PBE+D3(BJ) run on 2H-CdI2, atomically thin sheet, 3 monolayers finished: electron affinity = 3.91 eV
BLYP run on GeSb2Te4, sheet (remark: doubtful) finished: electron affinity = 3.70 eV
r2SCAN run on ordered InSe0.5S0.5 (space group P-3m1, trigonal), atomically thin sheet, 3 monolayers (remark: doubtful) finished: electron affinity = 4.53 eV
PBEsol run on SbPO4 (010) (space group P21/m, monoclinic), 18.2 Å thick layer finished: electron affinity = 3.18 eV